Ta₂TiSiC₄ (space group P3m1), +1% (10-10) biaxial strain by vdW-DF-C09 → computed band gap 0.00 eV
Ca₃MgZn₂N₂As₂ (space group Pm) by HSE → computed band gap 1.22 eV
Ga₂AlB₂N₅ (space group R3m), at a pressure of 6 GPa by vdW-DF3-opt2 → computed band gap 2.84 eV
Fe₇Co (space group R-3m) by AM05 → computed band gap 0.00 eV
TiNb2Mo4 (space group R3m) by r²SCAN → computed band gap 0.00 eV
NbWS₄ (space group R3m) by HSE06+D3(BJ) → computed band gap 0.00 eV
ScGeNO2 (space group I212121) by GGA-PBEsol → computed band gap 1.29 eV
CsRbV2N4 (space group F-43m) by MS-PBEl → computed band gap 0.72 eV